Relaxed structures from a DFT study of a Si vacancy near the interface of SiO2 on 4H-SiC(11-20)

They can include metastable forms and reference structures, such as a clean host or a free molecule. Learned potentials proposed many of the starting structures, and made any amorphous part.

A periodic cell (C80H4O57Si105, charge +1, net moment 1 μB), relaxed in r2SCAN:
246
Lattice="10.6618 0 0 0 10.0772 0 0.455 0.5969 26.1351" pbc="T T T"
C 8.097 2.114 0.517
Si 2.799 0.159 0.626
C 2.813 2.08 0.586
C 6.41 9.518 0.608
Si 8.111 0.212 0.709
Si 4.566 5.187 0.718
C 4.545 7.076 0.665
C 10.045 7.223 0.742
Si 6.336 7.623 0.661
Si 1.009 2.631 0.758
Si 6.322 2.723 0.761
C 0.925 4.529 0.778
C 6.331 4.595 0.812
Si 9.915 5.352 0.78
C 1.084 9.515 0.767
Si 1.171 7.669 0.892
Si 9.011 2.727 2.13
Si 5.439 0.147 2.157
Si 0.116 0.169 2.226
Si 3.688 2.666 2.183
C 3.677 4.549 2.241
C 7.261 7.105 2.223
Si 9.037 7.768 2.232
C 3.667 9.613 2.201
C 9.004 9.655 2.228
C 5.453 2.035 2.253
C 0.109 2.053 2.256
C 9.018 4.618 2.265
Si 1.903 5.158 2.286
Si 7.24 5.22 2.304
Si 3.711 7.709 2.253
C 1.975 7.028 2.377
Si 2.791 0.161 3.749
C 2.784 2.053 3.742
C 8.123 2.082 3.717
C 6.347 9.61 3.726
Si 8.117 0.189 3.754
Si 1.002 2.674 3.789
Si 6.34 2.675 3.777
C 1.007 4.555 3.819
C 6.339 4.565 3.813
Si 4.567 5.193 3.782
Si 9.9 5.207 3.801
C 4.601 7.093 3.783
C 9.905 7.108 3.785
Si 1.026 7.713 3.824
Si 6.369 7.726 3.763
C 1.017 9.603 3.769
Si 0.121 0.158 5.308
Si 5.451 0.157 5.282
C 0.117 2.049 5.325
C 5.451 2.05 5.313
Si 3.672 2.673 5.292
Si 9.005 2.683 5.284
C 3.676 4.563 5.324
C 9.007 4.57 5.328
Si 1.902 5.193 5.338
Si 7.231 5.198 5.333
C 7.241 7.095 5.314
Si 3.687 7.714 5.312
Si 9.012 7.724 5.313
C 3.676 9.603 5.3
C 9.001 9.615 5.3
C 1.91 7.088 5.355
Si 8.113 0.159 6.834
C 2.782 2.049 6.842
C 8.112 2.053 6.833
Si 6.335 2.672 6.847
Si 6.345 7.714 6.842
C 6.337 9.602 6.837
Si 2.784 10.231 6.839
Si 1.004 2.673 6.86
C 1.011 4.562 6.878
C 6.34 4.562 6.871
Si 4.566 5.192 6.858
Si 9.898 5.196 6.853
C 4.571 7.087 6.856
C 9.901 7.092 6.855
Si 1.016 7.714 6.872
C 1.006 9.602 6.858
C 5.441 2.045 8.391
C 10.773 2.049 8.41
Si 3.664 2.668 8.381
Si 8.998 2.672 8.372
C 3.676 4.557 8.405
C 9.007 4.561 8.388
Si 1.903 5.191 8.407
Si 7.231 5.192 8.395
C 1.906 7.086 8.413
C 7.234 7.086 8.388
Si 3.678 7.709 8.385
Si 9.012 7.713 8.382
C 3.667 9.597 8.391
C 8.998 9.6 8.381
Si 5.442 10.228 8.377
Si 10.775 10.231 8.392
C 2.769 2.041 9.924
C 8.097 2.041 9.913
Si 6.322 2.662 9.923
C 6.335 4.552 9.948
Si 4.562 5.186 9.94
Si 9.909 5.189 9.905
C 4.568 7.079 9.927
C 9.917 7.082 9.92
Si 1.025 7.71 9.943
Si 6.341 7.708 9.913
C 0.995 9.601 9.945
C 6.322 9.595 9.931
Si 2.771 10.222 9.927
Si 8.102 10.223 9.908
Si 0.996 2.67 9.951
C 1.022 4.558 9.957
Si 8.985 2.663 11.435
C 9.014 4.547 11.423
Si 7.259 5.185 11.444
C 7.27 7.075 11.432
Si 9.036 7.709 11.439
C 5.41 2.039 11.469
C 10.751 2.056 11.518
Si 3.635 2.66 11.458
C 3.69 4.546 11.504
Si 1.9 5.19 11.503
C 1.909 7.083 11.505
Si 3.7 7.693 11.464
C 3.648 9.582 11.485
C 8.982 9.594 11.45
Si 5.412 10.215 11.466
Si 10.758 10.234 11.478
Si 9.863 5.203 12.943
C 2.708 2.027 12.965
C 8.045 2.008 12.954
Si 6.302 2.625 12.993
Si 4.588 5.149 13.047
C 4.698 7.017 12.963
C 9.868 7.082 13.027
Si 1.019 7.725 13.049
Si 6.454 7.717 12.986
C 0.953 9.6 13.036
C 6.278 9.61 13.023
Si 2.729 10.218 13.018
Si 8.046 10.21 12.959
Si 0.972 2.698 13.079
C 6.436 4.54 13.072
C 1.008 4.598 13.073
C 7.263 4.843 14.277
Si 8.886 2.657 14.419
C 8.746 4.581 14.379
Si 3.864 7.681 14.433
Si 8.703 7.681 14.439
Si 3.545 2.612 14.487
C 3.7 9.524 14.509
C 8.883 9.532 14.464
Si 10.618 10.165 14.528
C 10.646 2.018 14.597
C 5.35 2.078 14.554
C 3.678 4.522 14.63
Si 1.867 5.345 14.626
C 2.065 7.205 14.563
Si 5.419 10.252 14.61
O 6.606 5.157 15.404
H 8.39 9.945 15.352
H 2.899 2.1 15.712
O 0.651 5.166 15.718
O 5.625 2.838 15.784
O 9.215 6.875 15.808
O 4.821 7.279 15.756
O 3.025 9.482 15.828
O 8.379 2.272 15.941
Si 5.103 4.408 15.87
Si 9.69 5.311 15.864
O 0.494 9.421 15.878
O 6.138 9.574 15.937
O 10.921 2.44 15.996
Si 1.755 8.407 15.984
Si 6.281 7.947 16.128
Si 9.584 2.776 16.941
O 9.387 4.394 17.168
O 4.755 4.797 17.375
O 1.66 7.598 17.363
O 6.896 7.518 17.552
O 9.604 2.065 18.349
Si 4.705 4.352 18.941
Si 1.787 7.823 18.962
Si 7.222 8.178 19.022
O 8.665 8.921 18.999
O 4.014 2.916 19.123
O 3.363 8.121 19.182
O 5.935 9.13 19.244
O 6.232 4.296 19.422
O 0.687 8.94 19.371
O 3.818 10.519 19.558
O 3.86 5.4 19.809
O 1.487 6.489 19.828
Si 4.448 9.095 19.878
Si 9.362 2.131 19.95
Si 9.9 9.238 20.033
Si 3.373 1.841 20.14
O 1.772 2.019 20.175
O 7.283 7.112 20.212
O 7.824 2.432 20.29
O 9.796 0.694 20.494
O 10.254 3.258 20.678
Si 6.957 3.707 20.746
Si 2.577 5.714 20.753
Si 1.074 2.998 21.261
O 1.886 4.389 21.333
O 7.829 4.892 21.383
O 9.759 8.416 21.402
O 4.582 8.698 21.435
Si 7.246 6.367 21.649
O 3.791 1.905 21.695
O 5.88 3.321 21.856
O 3.096 6.603 22.001
O 5.717 6.407 22.183
Si 4.453 7.398 22.395
Si 5.022 2.239 22.669
O 1.057 2.334 22.747
O 8.177 7.006 22.796
Si 9.027 8.375 22.837
O 5.895 0.928 22.968
O 8.001 9.586 23.121
Si 7.184 0.661 23.913
O 8.067 2.026 23.925
O 4.425 7.904 23.921
O 4.499 2.867 24.047
O 10.037 3.756 24.023
O 10.178 8.308 23.97
Si 0.863 3.138 24.142
O 2.218 4.04 24.34
O 7.589 4.559 24.433
Si 8.643 3.301 24.739
Si 3.626 3.667 25.125
Si 3.962 8.354 25.389
Si 10.311 8.989 25.418
O 6.471 10.46 25.371
O 4.318 5.09 25.53
Si 7.766 5.792 25.502
O 7.447 7.416 25.469
O 0.974 9.962 25.542
O 3.87 9.992 25.49
O 9.15 10.115 25.527
O 0.761 2.453 25.615
H 6.006 2.878 25.735
O 9.377 5.644 25.675
O 2.473 7.743 25.708
H 1.907 5.526 26.043

A periodic cell (C80H4O57Si105, charge +1, net moment 1 μB), relaxed in r2SCAN:
246
Lattice="10.6618 0 0 0 10.0772 0 0.455 0.5969 26.1351" pbc="T T T"
C 8.092 2.119 0.526
Si 2.79 0.16 0.615
C 2.805 2.086 0.591
C 4.535 7.081 0.646
C 6.4 9.523 0.612
Si 8.102 0.217 0.712
Si 4.56 5.192 0.723
C 10.032 7.227 0.737
Si 6.328 7.627 0.662
Si 1.001 2.637 0.758
Si 6.317 2.729 0.775
C 0.919 4.535 0.789
C 6.327 4.6 0.828
Si 9.909 5.356 0.791
C 1.072 9.519 0.759
Si 1.161 7.673 0.882
Si 9.004 2.736 2.142
Si 0.108 0.177 2.227
Si 5.43 0.157 2.165
Si 3.681 2.676 2.191
C 7.249 7.115 2.229
Si 3.701 7.718 2.244
Si 9.027 7.777 2.234
C 3.657 9.623 2.198
C 8.994 9.665 2.235
C 5.447 2.046 2.271
C 0.103 2.061 2.261
C 3.671 4.56 2.251
C 9.011 4.628 2.281
Si 1.896 5.168 2.296
Si 7.232 5.23 2.323
C 1.964 7.039 2.373
C 8.117 2.096 3.736
C 6.337 9.625 3.737
Si 2.783 0.174 3.752
Si 8.108 0.203 3.765
C 2.779 2.067 3.755
Si 0.995 2.686 3.799
Si 6.334 2.69 3.8
C 1 4.568 3.834
C 6.333 4.581 3.842
Si 4.56 5.207 3.797
Si 9.892 5.22 3.819
C 4.59 7.107 3.781
C 9.895 7.123 3.792
Si 1.017 7.726 3.826
Si 6.358 7.74 3.77
C 1.008 9.616 3.774
Si 0.114 0.175 5.317
Si 5.444 0.178 5.297
C 0.111 2.066 5.341
C 5.447 2.073 5.346
Si 3.667 2.692 5.311
Si 8.998 2.701 5.306
C 3.672 4.582 5.346
C 7.231 7.115 5.323
Si 3.678 7.731 5.314
Si 9.003 7.742 5.322
C 3.668 9.622 5.306
C 8.992 9.634 5.315
C 9.001 4.588 5.357
Si 1.895 5.209 5.354
Si 7.224 5.219 5.369
C 1.9 7.105 5.359
Si 2.777 0.175 6.85
Si 6.334 7.739 6.848
Si 8.104 0.183 6.852
C 2.779 2.071 6.865
C 8.106 2.077 6.863
Si 0.999 2.691 6.879
Si 6.329 2.701 6.892
C 1.006 4.58 6.9
C 6.338 4.589 6.93
Si 4.561 5.214 6.887
Si 9.89 5.218 6.884
C 4.562 7.109 6.857
C 9.891 7.114 6.868
Si 1.008 7.733 6.877
C 0.998 9.622 6.868
C 6.326 9.632 6.854
Si 5.433 0.199 8.396
C 10.764 2.068 8.432
Si 3.661 2.695 8.412
Si 8.988 2.696 8.407
C 3.683 4.582 8.445
C 8.999 4.586 8.435
Si 1.906 5.209 8.428
C 1.898 7.105 8.416
C 7.223 7.12 8.389
Si 3.673 7.73 8.386
Si 8.999 7.738 8.392
C 3.662 9.621 8.398
C 8.987 9.626 8.404
Si 10.766 10.251 8.404
C 5.442 2.096 8.454
Si 7.226 5.228 8.474
C 2.764 2.049 9.948
Si 9.912 5.21 9.944
C 4.566 7.102 9.92
C 9.9 7.106 9.931
Si 1.008 7.724 9.94
Si 6.332 7.772 9.891
C 6.305 9.655 9.94
Si 2.764 10.234 9.936
Si 8.09 10.259 9.933
C 8.088 2.074 9.954
Si 0.99 2.68 9.974
Si 6.321 2.719 10.025
C 1.017 4.567 9.974
Si 4.576 5.209 9.996
C 0.985 9.615 9.955
C 6.361 4.615 10.11
C 7.272 7.222 11.386
Si 3.661 7.689 11.435
Si 9.032 7.766 11.443
C 10.734 2.065 11.546
Si 3.631 2.65 11.493
Si 8.96 2.683 11.475
C 3.675 4.527 11.528
C 9.033 4.563 11.507
Si 1.912 5.184 11.506
C 1.89 7.076 11.476
C 3.644 9.581 11.483
C 8.982 9.643 11.486
Si 10.756 10.246 11.494
Si 5.402 10.264 11.49
C 5.418 2.096 11.585
Si 7.349 5.392 11.624
Si 9.983 5.183 12.947
C 4.585 6.967 12.897
Si 6.305 7.722 12.896
C 2.693 1.963 12.969
C 8.016 2.083 13.028
C 9.915 7.036 12.996
Si 1.038 7.69 13.028
C 0.949 9.562 13.036
C 6.251 9.609 13.011
Si 2.725 10.164 13.021
Si 8.026 10.204 13.012
Si 0.989 2.662 13.089
C 1.05 4.568 13.08
Si 6.223 2.659 13.247
Si 4.435 5.091 13.151
C 7.019 5.506 13.558
C 6.067 4.476 13.977
C 7.164 6.868 14.323
Si 8.972 2.649 14.431
Si 3.799 7.583 14.406
Si 8.896 7.564 14.447
Si 3.456 2.465 14.547
O 9.35 4.429 14.475
C 3.675 9.419 14.511
C 8.9 9.445 14.481
Si 10.631 10.105 14.536
C 10.666 1.942 14.622
C 2.011 7.124 14.553
Si 5.407 10.087 14.635
C 5.27 1.89 14.705
C 3.509 4.372 14.684
Si 1.903 5.251 14.655
H 8.422 9.791 15.405
H 2.752 1.931 15.725
Si 5.078 4.236 15.704
O 4.711 7.054 15.707
O 9.552 6.77 15.773
O 6.205 9.204 15.782
O 3.026 9.379 15.843
O 8.336 2.402 15.904
O 0.886 4.99 15.904
Si 9.973 5.237 15.939
Si 6.268 7.555 15.907
O 0.502 9.366 15.888
O 10.886 2.349 16.043
O 5.45 2.628 15.954
Si 1.742 8.322 15.982
Si 9.553 2.74 16.959
O 9.41 4.37 17.156
O 4.99 4.766 17.241
O 6.993 7.253 17.34
O 1.634 7.497 17.346
O 9.485 2.024 18.348
Si 4.758 4.345 18.806
Si 7.183 7.967 18.828
Si 1.703 7.777 18.938
O 8.577 8.813 18.895
O 3.962 2.958 19.011
O 5.842 8.842 18.98
O 3.215 8.234 19.204
O 0.554 8.849 19.284
O 6.23 4.22 19.437
O 4.087 0.496 19.523
O 3.89 5.447 19.615
O 1.469 6.428 19.794
Si 4.465 9.051 19.793
Si 9.338 2.072 19.966
Si 9.782 9.15 19.958
Si 3.453 1.841 20.065
O 7.266 6.996 20.106
O 1.835 1.879 20.15
O 9.719 0.603 20.433
O 7.825 2.397 20.37
O 10.32 3.158 20.63
Si 2.633 5.664 20.635
Si 6.963 3.689 20.777
Si 1.152 2.916 21.204
O 1.995 4.296 21.185
O 4.654 8.653 21.349
O 7.868 4.875 21.364
O 9.677 8.365 21.354
O 3.844 1.972 21.626
Si 7.249 6.343 21.594
O 5.924 3.359 21.938
O 3.136 6.552 21.893
O 5.725 6.374 22.143
Si 4.466 7.373 22.334
O 1.102 2.344 22.728
Si 5.024 2.257 22.672
O 8.132 7.009 22.767
Si 8.99 8.37 22.815
O 5.873 0.929 22.971
O 7.981 9.591 23.114
Si 7.165 0.662 23.915
O 8.049 2.024 23.937
O 4.376 7.896 23.863
O 10.15 8.318 23.946
O 4.46 2.848 24.049
O 10.028 3.734 24
Si 0.867 3.144 24.123
O 2.207 4.065 24.338
O 7.586 4.56 24.443
Si 8.638 3.299 24.741
Si 3.612 3.674 25.127
Si 3.947 8.348 25.353
Si 10.294 8.989 25.404
O 6.454 10.455 25.374
O 4.318 5.09 25.533
Si 7.765 5.79 25.515
O 7.451 7.415 25.476
O 0.958 9.963 25.533
O 3.854 9.986 25.476
O 9.135 10.116 25.529
O 0.764 2.464 25.604
O 9.377 5.63 25.684
O 2.46 7.742 25.698
H 5.996 2.88 25.751
H 1.899 5.535 26.054

A periodic cell (C80H4O57Si105, charge +1, net moment 1 μB), relaxed in r2SCAN:
246
Lattice="10.6618 0 0 0 10.0772 0 0.455 0.5969 26.1351" pbc="T T T"
C 8.096 2.123 0.522
Si 2.796 0.166 0.619
C 2.811 2.087 0.59
C 6.411 9.527 0.61
Si 8.112 0.22 0.708
Si 4.564 5.195 0.716
C 4.544 7.085 0.655
C 10.042 7.23 0.736
Si 6.336 7.632 0.657
Si 1.008 2.641 0.764
Si 6.322 2.732 0.767
C 0.925 4.537 0.779
C 6.329 4.604 0.817
Si 9.914 5.36 0.784
C 1.079 9.522 0.756
Si 1.168 7.677 0.883
Si 9.012 2.737 2.135
Si 0.117 0.179 2.222
Si 5.44 0.158 2.158
Si 3.689 2.677 2.184
C 3.677 4.56 2.241
C 7.261 7.116 2.221
Si 3.711 7.72 2.245
Si 9.038 7.779 2.229
C 3.667 9.624 2.195
C 9.005 9.666 2.228
C 5.454 2.046 2.26
C 0.11 2.063 2.262
C 9.019 4.628 2.273
Si 1.904 5.169 2.287
Si 7.241 5.232 2.309
C 1.974 7.04 2.37
Si 2.794 0.174 3.745
C 2.787 2.066 3.744
C 8.127 2.095 3.724
C 6.349 9.623 3.727
Si 8.12 0.202 3.756
Si 1.005 2.686 3.792
Si 6.344 2.689 3.784
C 1.009 4.568 3.822
C 6.342 4.579 3.82
Si 4.57 5.206 3.781
Si 9.903 5.22 3.809
C 4.603 7.106 3.775
C 9.906 7.121 3.785
Si 1.028 7.726 3.82
Si 6.371 7.739 3.761
C 1.02 9.616 3.766
Si 0.126 0.173 5.306
Si 5.457 0.174 5.284
C 0.122 2.064 5.33
C 5.458 2.067 5.324
Si 3.679 2.689 5.293
Si 9.011 2.699 5.292
C 3.681 4.579 5.323
C 9.012 4.586 5.345
Si 1.906 5.208 5.339
Si 7.236 5.215 5.342
C 7.244 7.111 5.313
Si 3.691 7.73 5.305
Si 9.015 7.739 5.314
C 3.681 9.619 5.295
C 9.006 9.63 5.303
C 1.913 7.104 5.35
Si 2.792 0.172 6.835
Si 8.12 0.177 6.839
C 2.791 2.067 6.843
C 8.122 2.072 6.845
C 4.576 7.106 6.845
Si 6.35 7.734 6.84
C 6.343 9.623 6.838
Si 1.014 2.689 6.863
Si 6.344 2.693 6.861
C 1.017 4.577 6.882
C 6.349 4.582 6.885
Si 4.573 5.211 6.856
Si 9.905 5.214 6.875
C 9.905 7.109 6.859
Si 1.02 7.731 6.867
C 1.014 9.619 6.855
C 5.456 2.072 8.413
C 10.785 2.066 8.415
Si 3.678 2.69 8.38
Si 9.01 2.692 8.385
C 3.687 4.578 8.402
C 9.016 4.58 8.428
Si 1.91 5.209 8.408
Si 7.241 5.215 8.416
C 1.91 7.104 8.406
C 7.239 7.11 8.385
Si 3.686 7.729 8.372
Si 9.014 7.73 8.385
C 3.677 9.618 8.383
C 9.007 9.619 8.387
Si 10.784 10.249 8.389
Si 5.453 10.254 8.379
C 2.787 2.06 9.919
C 8.118 2.064 9.929
Si 4.583 5.209 9.932
C 4.579 7.103 9.905
C 9.911 7.099 9.927
Si 1.02 7.727 9.931
Si 6.352 7.737 9.907
C 1.004 9.619 9.939
C 6.334 9.631 9.932
Si 2.783 10.245 9.917
Si 8.115 10.245 9.916
Si 1.014 2.686 9.953
Si 6.344 2.699 9.954
C 1.022 4.572 9.96
C 6.365 4.585 9.979
Si 9.916 5.209 9.96
Si 3.667 2.682 11.447
Si 9.006 2.684 11.445
C 7.266 7.117 11.437
Si 3.682 7.721 11.42
C 5.453 2.105 11.525
C 10.774 2.069 11.531
C 3.692 4.561 11.466
C 9.032 4.563 11.546
Si 1.93 5.205 11.476
Si 7.259 5.233 11.513
C 1.91 7.097 11.466
Si 9.037 7.716 11.451
C 3.667 9.611 11.463
C 9 9.61 11.464
Si 10.777 10.244 11.477
Si 5.431 10.272 11.467
C 2.75 2.018 12.941
C 4.612 7.047 12.891
Si 6.336 7.74 12.924
C 8.061 2.043 12.958
Si 4.577 5.178 12.997
C 9.93 7.063 13.008
Si 1.061 7.713 13.021
C 0.984 9.593 13.021
C 6.282 9.63 13
Si 2.76 10.217 13.004
Si 8.056 10.189 12.978
Si 1.044 2.7 13.066
Si 6.326 2.748 13.099
C 1.122 4.593 13.069
C 6.404 4.69 13.132
Si 9.996 5.171 13.073
Si 9.005 2.558 14.361
C 6.893 5.492 14.361
C 7.159 7.004 14.442
Si 3.842 7.677 14.403
Si 3.582 2.586 14.466
C 2.065 7.185 14.537
Si 8.934 7.61 14.477
C 3.71 9.518 14.506
C 8.931 9.489 14.467
Si 10.668 10.128 14.517
C 5.381 2.042 14.617
C 10.731 1.984 14.61
C 3.749 4.49 14.59
Si 2.048 5.306 14.6
Si 5.447 10.205 14.61
H 8.442 9.846 15.382
O 6.476 5.05 15.593
H 2.877 2.095 15.666
O 4.714 7.224 15.747
O 8.378 2.45 15.845
O 1.031 4.992 15.844
Si 10.104 5.292 15.755
O 9.658 6.846 15.774
O 6.215 9.392 15.823
O 3.024 9.475 15.818
O 5.492 2.712 15.922
Si 5.044 4.314 15.949
O 0.518 9.398 15.877
O 10.938 2.35 16.023
Si 6.264 7.74 15.975
Si 1.776 8.372 15.979
Si 9.601 2.829 16.895
O 9.49 4.453 16.987
O 1.655 7.543 17.342
O 4.553 4.703 17.416
O 6.946 7.406 17.408
O 9.488 2.174 18.313
Si 1.739 7.768 18.945
Si 7.18 8.059 18.9
O 8.615 8.83 18.932
Si 4.624 4.308 18.983
O 5.876 8.992 19.11
O 3.943 2.885 19.233
O 3.298 8.093 19.187
O 0.623 8.88 19.315
O 6.178 4.256 19.392
O 3.845 10.486 19.572
O 1.442 6.444 19.829
Si 4.434 9.032 19.835
Si 9.297 2.124 19.927
O 3.835 5.389 19.864
Si 9.835 9.187 19.965
O 7.231 7.031 20.134
Si 3.332 1.763 20.203
O 1.727 1.927 20.224
O 7.767 2.401 20.308
O 9.731 0.659 20.363
O 10.218 3.209 20.678
Si 6.888 3.679 20.731
Si 2.531 5.688 20.777
Si 1.034 2.949 21.274
O 1.846 4.345 21.333
O 7.769 4.854 21.377
O 9.72 8.425 21.372
O 4.599 8.649 21.394
Si 7.202 6.344 21.604
O 3.729 1.805 21.765
O 5.782 3.294 21.813
O 3.046 6.596 22.017
O 5.682 6.375 22.167
Si 4.426 7.376 22.381
Si 4.983 2.208 22.682
O 8.136 7.011 22.737
O 1.016 2.309 22.77
Si 8.998 8.372 22.813
O 5.894 0.924 22.974
O 7.994 9.592 23.12
Si 7.185 0.667 23.917
O 8.064 2.034 23.927
O 4.411 7.908 23.902
O 10.032 3.771 24.035
O 10.146 8.3 23.956
O 4.499 2.863 24.061
Si 0.852 3.137 24.152
O 2.214 4.032 24.335
O 7.583 4.568 24.436
Si 8.637 3.31 24.743
Si 3.621 3.67 25.128
Si 3.958 8.359 25.375
Si 10.301 8.989 25.402
O 6.469 10.471 25.375
O 4.313 5.095 25.53
Si 7.763 5.799 25.507
O 7.446 7.423 25.465
O 0.967 9.963 25.529
O 3.867 9.997 25.481
O 9.145 10.121 25.523
O 0.753 2.459 25.628
H 6.005 2.885 25.742
O 9.372 5.648 25.683
O 2.47 7.748 25.701
H 1.906 5.533 26.044

A periodic cell (C80H4O57Si105, charge +1, net moment 1 μB), relaxed in r2SCAN:
246
Lattice="10.6618 0 0 0 10.0772 0 0.455 0.5969 26.1351" pbc="T T T"
C 8.088 2.109 0.522
Si 2.788 0.153 0.62
C 2.806 2.077 0.579
C 6.396 9.513 0.609
Si 8.096 0.208 0.713
Si 4.556 5.184 0.722
C 4.532 7.072 0.659
C 10.031 7.218 0.746
Si 6.325 7.617 0.664
Si 0.999 2.626 0.75
Si 6.312 2.718 0.766
C 0.913 4.524 0.785
C 6.322 4.589 0.82
Si 9.904 5.346 0.789
C 1.072 9.51 0.769
Si 1.159 7.663 0.891
Si 8.998 2.722 2.136
Si 5.425 0.142 2.162
Si 0.102 0.164 2.229
Si 3.675 2.662 2.183
C 3.664 4.545 2.244
C 7.244 7.101 2.232
Si 9.022 7.764 2.239
C 3.652 9.61 2.201
C 8.988 9.651 2.236
C 0.097 2.048 2.253
C 5.441 2.031 2.26
C 9.004 4.614 2.275
Si 1.889 5.153 2.293
Si 7.226 5.216 2.316
Si 3.696 7.705 2.251
C 1.959 7.024 2.38
C 2.769 2.05 3.744
C 8.108 2.078 3.728
C 6.33 9.606 3.735
Si 2.774 0.157 3.751
Si 8.1 0.185 3.764
Si 0.986 2.669 3.792
Si 6.325 2.672 3.787
C 0.99 4.551 3.827
C 6.322 4.562 3.828
Si 4.55 5.189 3.788
Si 9.882 5.203 3.814
C 4.583 7.089 3.785
C 9.886 7.105 3.797
Si 1.008 7.709 3.829
Si 6.351 7.722 3.774
C 1 9.599 3.775
Si 0.102 0.155 5.315
Si 5.434 0.154 5.293
C 0.099 2.046 5.332
C 5.435 2.048 5.327
Si 3.655 2.67 5.298
Si 8.987 2.68 5.299
C 3.657 4.561 5.329
C 8.987 4.567 5.346
Si 1.881 5.189 5.347
C 7.22 7.092 5.33
Si 3.667 7.711 5.316
Si 8.992 7.721 5.328
C 3.657 9.6 5.304
C 8.982 9.612 5.315
Si 7.211 5.195 5.354
C 1.889 7.085 5.362
C 2.763 2.047 6.849
Si 2.764 10.229 6.844
Si 8.093 0.157 6.851
C 8.093 2.051 6.853
Si 0.984 2.67 6.87
Si 6.316 2.671 6.867
C 0.987 4.558 6.888
C 6.318 4.561 6.901
Si 4.543 5.19 6.864
Si 9.873 5.193 6.876
C 4.548 7.085 6.86
C 9.876 7.09 6.876
Si 0.992 7.711 6.88
Si 6.322 7.712 6.859
C 0.985 9.6 6.866
C 6.316 9.601 6.852
C 5.425 2.049 8.416
C 10.75 2.045 8.421
Si 3.644 2.667 8.389
Si 8.975 2.67 8.399
C 3.653 4.556 8.406
C 8.978 4.558 8.417
Si 1.873 5.188 8.417
Si 7.207 5.191 8.437
C 1.878 7.084 8.421
C 7.209 7.086 8.413
Si 3.655 7.707 8.388
Si 8.984 7.712 8.406
C 3.646 9.596 8.396
C 8.974 9.6 8.403
Si 5.423 10.229 8.393
Si 10.751 10.229 8.401
C 2.743 2.036 9.928
Si 4.542 5.184 9.936
Si 9.862 5.185 9.943
C 4.548 7.079 9.926
Si 0.986 7.707 9.947
Si 6.322 7.706 9.938
Si 2.744 10.222 9.927
Si 8.083 10.225 9.937
C 8.082 2.043 9.952
Si 0.968 2.666 9.964
Si 6.308 2.671 9.957
C 0.973 4.553 9.963
C 6.321 4.561 10.018
C 9.874 7.081 9.954
C 0.967 9.598 9.954
C 6.303 9.596 9.951
C 3.628 4.534 11.446
Si 3.65 7.7 11.44
C 5.4 2.057 11.498
C 10.734 2.052 11.542
Si 3.617 2.653 11.458
Si 8.961 2.661 11.491
C 8.986 4.551 11.496
Si 1.875 5.179 11.482
C 1.882 7.074 11.482
C 7.237 7.09 11.497
Si 9.01 7.711 11.492
C 3.625 9.587 11.477
C 8.961 9.594 11.488
Si 5.389 10.235 11.474
Si 10.739 10.23 11.494
Si 7.224 5.205 11.572
C 4.587 7.02 12.926
C 2.709 2.01 12.973
C 8.03 2.007 13.031
Si 4.469 5.15 12.967
Si 9.942 5.182 12.976
C 9.918 7.06 13.036
Si 1.04 7.706 13.034
Si 6.303 7.726 12.965
C 0.951 9.576 13.035
C 6.238 9.621 13.034
Si 2.722 10.209 13.018
Si 8.023 10.183 13.009
Si 6.278 2.64 13.054
Si 0.978 2.675 13.096
C 1.071 4.58 13.082
C 6.231 4.557 13.15
Si 3.816 7.67 14.433
Si 3.534 2.604 14.499
Si 8.925 2.657 14.488
C 9.281 4.452 14.498
C 8.877 9.443 14.504
C 3.681 9.516 14.516
Si 10.635 10.12 14.534
C 10.674 1.939 14.621
C 5.339 2.061 14.588
C 3.678 4.507 14.577
O 6.457 5.112 14.584
Si 1.965 5.307 14.639
C 2.039 7.186 14.562
C 7.178 7.309 14.582
Si 9.012 7.545 14.584
Si 5.397 10.239 14.635
H 8.417 9.834 15.418
H 2.876 2.132 15.733
O 5.693 2.884 15.747
Si 5.191 4.464 15.675
O 4.727 7.244 15.783
O 2.986 9.49 15.821
O 1.009 5.009 15.922
O 9.664 6.805 15.912
O 0.471 9.375 15.893
O 6.124 9.508 15.926
O 0.308 2.318 16.014
O 8.421 2.255 16.008
Si 10.051 5.208 15.987
Si 1.746 8.381 15.99
Si 6.214 7.878 16.095
Si 9.662 2.701 16.985
O 5.035 4.871 17.228
O 9.598 4.321 17.271
O 1.686 7.591 17.374
O 6.958 7.477 17.468
O 9.669 1.953 18.375
Si 4.781 4.403 18.789
O 4.008 2.994 18.945
Si 1.773 7.852 18.966
Si 7.24 8.142 18.956
O 8.66 8.931 18.973
O 3.321 8.223 19.216
O 5.932 9.057 19.154
O 6.244 4.285 19.428
O 0.656 8.952 19.355
O 3.989 0.528 19.519
O 3.89 5.467 19.613
O 1.497 6.502 19.807
Si 4.483 9.133 19.859
Si 3.455 1.923 20.031
Si 9.408 2.111 19.965
Si 9.877 9.237 20.033
O 1.843 1.998 20.123
O 7.313 7.099 20.165
O 7.871 2.454 20.267
O 9.785 0.676 20.556
Si 2.648 5.719 20.643
O 10.326 3.242 20.651
Si 7.01 3.725 20.739
Si 1.159 2.994 21.21
O 1.999 4.371 21.223
O 7.898 4.918 21.336
O 9.739 8.395 21.39
O 4.638 8.73 21.416
O 3.885 2.061 21.58
Si 7.282 6.376 21.615
O 6.011 3.358 21.925
O 3.168 6.594 21.901
O 5.753 6.421 22.147
Si 4.489 7.412 22.357
Si 5.061 2.292 22.647
O 1.121 2.37 22.716
O 8.179 7.007 22.793
Si 9.019 8.38 22.834
O 5.872 0.942 22.964
O 7.982 9.583 23.119
Si 7.161 0.659 23.91
O 8.054 2.015 23.935
O 4.401 7.892 23.894
O 4.478 2.884 24.018
O 10.029 3.731 23.999
O 10.171 8.319 23.966
Si 0.87 3.147 24.12
O 2.208 4.068 24.343
O 7.585 4.552 24.437
Si 8.639 3.292 24.738
Si 3.618 3.674 25.116
Si 3.949 8.342 25.372
Si 10.298 8.986 25.421
O 6.452 10.449 25.37
O 4.315 5.09 25.531
Si 7.761 5.783 25.509
O 7.444 7.408 25.478
O 0.961 9.958 25.545
O 3.854 9.98 25.483
O 9.136 10.109 25.534
O 0.765 2.454 25.594
H 5.992 2.872 25.74
O 9.373 5.627 25.68
O 2.46 7.736 25.706
H 1.894 5.524 26.051
